Calculated properties

With GGA-PBEsol, we obtain for Sr2HfTiO6 (space group I4/m) an average ε∞ of 5.251, a long-wavelength refractive index n∞ averaged over polarisation directions of 2.292 and an optical birefringence (extraordinary minus ordinary) of 0.018.

With GGA-PBEsol, we obtain for CdLaScO₄ (space group I4mm) a density ρ of 6.021 g/cm^3, a mean distance to the closest neighbouring atom of 2.028 angstrom, a lattice parameter a of 4.088 angstrom, a cell length c of 11.89 angstrom and a mean bond length between the Cd site and its 5 nearest neighbours of 2.156 angstrom.

Calculations on Ni₂Co₅Pt₃ (space group P3m1) with EAM (force field) yield a bulk modulus of 189 GPa.

With GGA-PBEsol, we obtain for a sheet of Hf₂TiSe₆ (+1% uniaxial strain along a shortest lattice vector) a valence band maximum below the vacuum level of 5.4 eV.

Calculations on In₂SeS (space group P6̄m2) with LDA (remark: doubtful: the gap is so narrow that the bands may be inverted) yield a conduction-band effective mass of 0.07 m0.

Calculations on FePd (space group P63/mmc) with PET-OMat-S (machine-learned potential) yield a volume per atom of 14 A^3/atom.

With r2SCAN+rVV10, we obtain for LiNiP₂O₇ (space group C2) (+1.6% biaxial strain in the (100) plane) a highest spin moment of any atom of 1.036 Bohr magnetons.

With r²SCAN, we obtain for β-quartz germanium(IV) oxide (space group P6₂22) (at 4 GPa) a lattice parameter a of 5.271 angstrom, a cell length c of 5.901 angstrom, a density ρ of 3.671 g/cm^3, a mean distance to the closest neighbouring atom of 1.720 angstrom and a mean bond length between the Ge site and its 4 nearest neighbours of 1.720 angstrom. As measured, GeO2 (α) at ambient pressure has a density of 6.239 g/cm³.

With GGA-PBEsol, we obtain for Gd2Au2GaP (space group P-6m2) (at 2 GPa) a net magnetic moment μ of 2.4 μB/atom.

With rev-vdW-DF2, we obtain for SnGeTe2 (space group Pmn21) (at 4 GPa) a volume per atom of 27 A^3/atom.

With PET-OMat-S (machine-learned potential), we obtain for a sheet of SnBiSbTe4 (+1% uniaxial strain in its plane, at right angles to a shortest lattice vector) a total energy per atom referenced to zero strain of 0.438 meV atom⁻¹ and a 2D uniaxial stress σ (positive in tension) of 0.562 N/m.

Calculations on Sr₃Pt₂O₇ (space group C2/m) with GGA-PBEsol yield an enthalpy of formation of -1.8 eV/atom.

Calculations on CuBiSe₂ (space group R3m) with PET-OMat-S (machine-learned potential) yield a volume per atom of 28 A^3/atom.

Calculations on PdAu₃Cu (space group P3m1) with PET-OMat-S (machine-learned potential) yield a softest optical mode frequency at q = 0 (negative if unstable) of 53.98 1/cm.

Calculations on Ir₇Ni (space group C2/m) with GFN1-xTB (tight binding) yield a bulk modulus of 185 GPa.

Calculations on Zn₂SSe (space group P4̄m2) (-0.5% uniaxial strain along [100]) with SevenNet-l3i5 (machine-learned potential) (remark: without LO-TO splitting) yield a highest-frequency Γ mode without LO–TO splitting of 268 1/cm.